| formula | space group | system | functional | remark | result |
|---|---|---|---|---|---|
| reaction GeH2(NH2)(g) → GeH(NH2)(g) + H(g) | - | - | PBE0-D3(BJ)//ωB97X-D3(BJ) | not checked against measurements | bond strength (BDE, 0 K) 1.72 eV |
| the gas-phase reaction TaCl4 → TaCl3 + Cl | - | - | ωB97M-V//PBE0-D3(BJ) | spin-contaminated; a ground state's spin is unsure | bond dissociation energy at 298 K (as an enthalpy) 417.5 kJ/mol; Gibbs free energy change of the reaction at 298 K and 1 bar 380 kJ/mol; Gibbs free energy change of the reaction at 500 K and 1 bar 355 kJ/mol; Gibbs free energy change of the reaction at 700 K and 1 bar 329 kJ/mol |
| gas-phase dissociative electron attachment e⁻ + Si(iPr)Cl2 → SiCl2 + iPr⁻ | - | - | ωB97M-V//ωB97X-D3(BJ) | not checked against measurements | reaction threshold energy from thermochemistry at 0 K 1.90 eV |
| glassy SiO2 of low density | - | one N2 molecule, at the minimum-energy site of one simulation cell, centre 3.26 Å from the closest atom of the guest-free glass, closest contact N···O = 3.17 Å | rev-vdW-DF2 on r2SCAN+rVV10 geometries | not checked against measurements; the glass is a bond-switching model | E_sol (vs. free gas, < 0 if bound) -0.27 eV |
| dissociation step Al(L)Cl* → Al(L)* + Cl* (L = N,N'-dimethylacetamidinate) on the Al/Rh-terminated RhAl(110) slab | - | Me-amd: N,N'-dimethylacetamidinate | rev-vdW-DF2 | this method missed its lab check | ETS − EIS, with the adsorbed reactant as initial state 0.34 eV |
| HfN | Fm-3m | interstitial Ti | DFT-r2SCAN | not checked against measurements | E_sol(Ti) vs. bulk Ti 9.24 eV |
| gas-phase electron-impact dissociative ionization e + V(NH2)2 → V(NH2)⁺ + NH2 + 2e | - | - | ωB97M-V//ωB97X-D3(BJ) | not checked against measurements | reaction threshold energy from thermochemistry at 0 K 10.21 eV |
| gas-phase dissociative electron attachment e⁻ + Ir(C5Me5)(CO) → Ir(C5Me5)⁻ + CO | - | - | B2GP-PLYP-D3(BJ)//ωB97X-D3(BJ) | not checked against measurements; a ground state's spin is unsure | reaction threshold energy from thermochemistry at 0 K 2.23 eV |
| PdSi (palladium monosilicide) | Pnma, No. 62 | Pd self-interstitial | PBEsol + transition-state theory with r2SCAN vibrations | the same calculation in r2SCAN missed its lab check on diffusion in compounds | lg D of the migrating defect in the [010] direction (b axis), D in cm² s⁻¹, 300 °C -13.7 |
| monoclinic hafnia | P21/c, No. 14 | Hg-for-Hf substitution, total spin moment of 0 μB in the 0 charge state and 1 μB in the -1 charge state | DFT-HSE06 | a lower electronic state was found; such values missed their lab check | ΔE_rel at q = 0, initial geometry q = -1 1.44 eV; ΔE_rel at q = -1, initial geometry q = 0 4.20 eV |
| Sb-substituted Si3Ge (P-4m2, 4.17% of the Si sublattice, dopant concentration 1.5×10²¹ cm⁻³) | - | ordered alloy, periodic array of neutral dopants, site beside 2 Si and 2 Ge, at the undoped r2SCAN lattice, site symmetry mm2, no spin-orbit coupling | LAK on r2SCAN geometries | the same calculation in HSE06 missed its lab check; another form is close in energy, and other methods may prefer it | theoretical electron-induced band gap change in the pristine host (jellium model, equal carrier density) 0.001 eV |
| TiN/o-Hf0.5Zr0.5O2/TiN stack in short circuit ((001)-oriented Pca2_1 film, Ti-terminated (111) electrodes) | - | 8 cation planes thick, ordered alloy, rock-salt TiN strained to fit the film, abrupt single-domain model, polarization counted from cubic fluorite, with 1/2 N added for each outermost cation at its top interface, polarized toward the top interface, at the interface that the polarization points toward | r2SCAN+rVV10 | not checked against measurements; the film reconstructed here | areal number density of film Zr to electrode Ti contacts 11.4 per nm²; d_min(Zr_film–Ti_electrode) 2.87 Å; mean contact distance between the film's zirconium and the electrode's titanium atoms 3.14 Å; areal number density of film Hf to electrode Ti contacts 12.6 per nm²; d_min(Hf_film–Ti_electrode) 2.90 Å; mean contact distance between the film's hafnium and the electrode's titanium atoms 3.40 Å |
| peracetic acid-mediated oxidation of the Si–H bond of Si(GeH3)2F-H (a molecular model of SiGe) in water | - | reactants plus 3 explicit H2O, etchant conc. 1 M, multistep oxidative route | ωB97M-V/SMD//B3LYP-D4 | this method missed its lab check | maximum Gibbs energy rise from the reactants or any minimum to a later transition state at 25 °C 92.2 kJ/mol; log₁₀(k_TST/s⁻¹) per bond (25 °C, [etchant] = 1 M) -3.4; Eyring log(k2/M⁻¹ s⁻¹) per bond at 25 °C and infinite dilution -3.4 |
| gaseous TeOF | - | name: fluorooxotellurium | ωB97X-D3(BJ) | - | harmonic frequency 1 of 3 (lowest to highest) 246 1/cm; harmonic frequency 2 of 3 (lowest to highest) 628 1/cm; harmonic frequency 3 of 3 (lowest to highest) 908 1/cm |
| 5-layer stack of BN in Ab Ba Ab Ba Ab stacking | - | stacking order: bottom → top, anions: uppercase | r2SCAN+rVV10 | - | interlayer spacing between layers 1 and 2 from the bottom (nearest atomic planes) 3.285 Å; interlayer spacing between layers 2 and 3 from the bottom (nearest atomic planes) 3.269 Å; interlayer spacing between layers 3 and 4 from the bottom (nearest atomic planes) 3.269 Å; interlayer spacing between layers 4 and 5 from the bottom (nearest atomic planes) 3.285 Å |
| the Σ11 (7 7 10)/(1 1 14)[1-10] asymmetric tilt grain boundary in bcc Mo | - | - | RPBE | the same calculation in r2SCAN missed its lab check | grain boundary energy 1.923 J m-2 |
| zinc-blende Ge0.5Si0.5 | - | O-for-Ge substitution, ordered model, charge state 0, off-center O after relaxation, akin to a vacancy–interstitial complex | DFT-PBEsol | from a small supercell, whose images affect the defect strongly; sensitive to a small gap between the defect's levels | spring constant for stretching between oxygen and each of the 2 closest silicon atoms adjacent to it or to its initial position 15.0 eV/Å²; longitudinal spring constant between oxygen and its 3rd through 4th nearest silicon atoms among the neighbors of its relaxed and initial positions 0.3 eV/Å² |
| monolayer H-WTe2 on a polar monolayer of α-In2Se3 | - | 2×2 on √3×√3 cells, rotated by 30°, the polar layer strained to fit, the polar layer's dipole away from H-WTe2, which lies on its sixfold side | rev-vdW-DF2 with spin-orbit coupling | not checked against measurements; rough, as the gap is nearly or fully closed; a negative gap means that bands overlap | theoretical energy gap -0.36 eV |
| amorphous Ga-Zn oxide (Ga:Zn = 1:5) | - | Zn atom (bonded to 3 O; 3.86 Å from the defect) at an O vacancy holding one H (charge -1; as H on metal; the missing O was bonded to 4 Zn; nearest metals Zn at 1.7 Å, Zn at 2.1 Å, Zn at 2.2 Å, Zn at 2.7 Å and Ga at 3.1 Å) | HSE06 on r2SCAN geometries | such values missed their lab check; a learned potential made the glass; it may ionize in a larger cell; metals trap two of the electrons, and in HSE06 such forms are almost never as stable as charge +1 | C_Q (e²qQ/h) of ⁶⁷Zn 46.6 MHz |
| freestanding anatase (I41/amd) TiO2 (110) slab with 6 cation layers | - | uncovered surfaces | r2SCAN+rVV10 | not checked against measurements; the k-mesh can miss a band edge | ionization energy averaged over both surfaces 7.38 eV; depth of the conduction band minimum below the vacuum level, averaged over both faces 4.25 eV; theoretical energy gap (counting any surface states) 3.12 eV |
| 6-atom Mo cluster on the bare AlN(10-10) surface | - | lowest-energy isomer identified, without surface reaction | rev-vdW-DF2 | the same calculation in r2SCAN+rVV10 missed its lab check; a larger cell may hold a lower, longer shape; the program warned about an electronic state; the flat form isn't level | per-atom dissociation energy of the supported cluster into isolated adatoms 2.17 eV; single-atom removal energy, referenced to an isolated adatom on the surface 2.97 eV; excess energy per atom relative to the bulk metal 1.83 eV; cluster binding energy per atom with respect to atoms in vacuum (> 0 if bound) 4.93 eV; fragmentation energy, N → 4 + 2 atoms, both fragments adsorbed 2.95 eV; fragmentation energy, N → 3 + 3 atoms, both fragments adsorbed 3.05 eV |
| amorphous mixed oxide of indium, gallium and zinc in the atomic proportions 1:3:2 | - | Ga atom (with a share of the trapped electrons; neighbours O at 1.87, 1.88 and 1.97 Å; nearest metal Ga at 2.47 Å; 1.71 Å from the defect) at an O vacancy (charge 0; the missing O was bonded to 3 Ga; nearest metals Ga at 1.4 Å, Ga at 1.7 Å, Ga at 2.1 Å, Ga at 3.5 Å and Ga at 3.5 Å) | r2SCAN ΔSCF | not checked against measurements; a learned potential made the glass | Ga 2p core-level binding energy shift relative to the Ga average in the defect-free film -0.60 eV |
| (111)-oriented CoSi2 with a bare surface ending in the atomic planes Si, Co, Si | - | surface Si atom (bonded to 3 Co and 2 Si, and to Co of the adsorbate; level with the adsorbate-free surface's top heavy atom) beside reacted Co2(CO)8 (split into 2 × C4CoO4 (on Co and Si)), adsorbed at a surface density of 0.91 × 10¹⁴ per cm² | r2SCAN+rVV10 | other products may be lower | smallest bond length d(Si–Co) 2.24 Å; largest bonded Si–Co distance 2.28 Å; d_min(Si–Si) 2.54 Å; length of the longest silicon–silicon bond 2.57 Å; surface–adsorbate Si–Co bond length 2.28 Å |
| amorphous mixed oxide of indium, gallium and zinc in the atomic proportions 1:3:6 | - | O atom (bonded to 1 In, 1 Ga and 1 Zn; 3.11 Å from the defect) at an O vacancy holding one H (charge +1; as H on metal; the missing O was bonded to 2 In, 1 Ga and 1 Zn; nearest metals In at 1.8 Å, Zn at 2.2 Å, Ga at 2.2 Å, In at 2.5 Å and Zn at 3.4 Å) | HSE06 on r2SCAN geometries | such values missed their lab check; a learned potential made the glass; includes a lasting rearrangement of the glass | ¹⁷O QCC (C_Q) 4.74 MHz |
| the reaction WBr5* + Si* → WBr4* + SiBr* on Si-terminated tetragonal WSi2(112) | - | - | r2SCAN+rVV10//rev-vdW-DF2 | this method puts whole depositions too far uphill; the surface itself rearranges | reaction energy at infinite separation of the adsorbed species 0.10 eV |
| initially clean Cu(111) surface with Cl at a coverage of 1.5 × 10¹⁴ cm⁻² | - | recoil ejection of CuCl from the surface, kick along the outward normal to the group CuCl as a whole with ligands that it shared with its neighbours, which has 9 Cu-Cu and 2 Cl-Cu bonds to the surface and whose Cu lies 1.84 Å below the highest atom, 0.66 nm² cell at 0 K, one trajectory after a recoil of 4.85 eV | r2SCAN molecular dynamics | - | restoring force on CuCl at 199.4 fs 0.51 eV/Å |
| amorphous InGaZnO4 with 6.9 OH per nm² | - | reaction O-H* + HfCl4 → O-HfCl3* + HCl at a full inhibitor layer of (dimethylamino)trimethylsilane (bound by SiMe3(NMe2) + H* → SiC3H9* + C2H7N; 3.4 per nm²), less one molecule per cell,, 1.16 nm² cell | optB88-vdW//r2SCAN+rVV10 | not checked against measurements; one patch of a glass that a learned potential made; the slab has a lower form | E(separated products) − E(separated reactants) -0.20 eV |
| Ni3Al (trinickel aluminide) | Pm-3m, No. 221 | O interstitial, at 1 bar O2, assuming no compound formation | RPBE on rescaled r2SCAN geometries | not checked against measurements; run without spin, though r2SCAN would give the crystal moments | log10 of the oxygen solubility (atoms per host atom) at 100 °C -5.4; log10 of the oxygen solubility (atoms per host atom) at 400 °C -5.2; log10 of the oxygen solubility (atoms per host atom) at 800 °C -5.0 |
| N + Ru system (two neutral atoms in free space) | - | lowest electronic state found, head-on collision, vs. center-of-mass energy | scalar-relativistic LDA | not checked against measurements | closest-approach distance at 1 eV 1.198 Å; closest-approach distance at 3 eV 1.169 Å; closest-approach distance at 10 eV 1.095 Å; closest-approach distance at 30 eV 0.974 Å; closest-approach distance at 100 eV 0.799 Å; closest-approach distance at 300 eV 0.624 Å |
| otherwise clean Ge(001)-2×1 under +1.5% in-plane strain | - | reaction SiH2* → SiH* + H* (decomposition of an adsorbed fragment; the group's H moves to a surface Ge atom that is bonded to its site) bridging neighbouring atoms of two dimers in one row (Ge and Ge), 2.64 nm² supercell | transition-state theory on r2SCAN+rVV10 | this method missed its lab check on barriers; a state with two lone dangling bonds may have a lower, spin-polarized form | decadic logarithm of the kinetic constant for passing over the barrier, k in s⁻¹, at 300 °C 4.7; decadic logarithm of the kinetic constant for passing over the barrier, k in s⁻¹, at 400 °C 6.0; decadic logarithm of the kinetic constant for passing over the barrier, k in s⁻¹, at 500 °C 6.9 |
| surface dissociation step CH2CHNH* + * → CH2CHN* + H* on Al/Ni-terminated NiAl(110) | - | - | RPBE//rev-vdW-DF2 | - | ETS − EIS, with the adsorbed reactant as initial state 0.90 eV |
| RbAg5Se3 | P4/nbm, No. 125 | structure optimized with r2SCAN | r2SCAN + spin-orbit coupling + Boltzmann transport with a constant mean free path | the same calculation in r2SCAN missed its lab check; its Fermi surface is small, so slight doping could change this greatly; so anisotropic that a polycrystal's value can lie far from the mean | 295 K Hall concentration (unsigned, from the mean Hall coefficient) 0.0440 ×10²² cm⁻³; Hall mobility at 295 K divided by the mean free path in nm 2.77 cm² V⁻¹ s⁻¹ |